## CaMg2Cu4 (I4/mcm), (101) surface, 11.1 Å film
LDA results
work function Φ: 3.3 eV

## 2H-tungsten disulfide, 2D sheet, 1-layer slab
PET-OMAD-S+D3(BJ) (machine-learned potential) results
cleaving energy: 0.9 J m-2

## Ga2Ge2O7 (No. 12), (010) slab, 8.5 Å thick film
PBEsol results
calculated bandgap: 2.8 eV

## V4GaGe (P4/mmm), (101) surface, 11.7 Å film
r2SCAN results
remark: doubtful
average nearest-neighbor distance: 2.564 Å
slab thickness d between the centres of the outermost atoms: 10.72 Å
closest atom–atom distance: 2.519 Å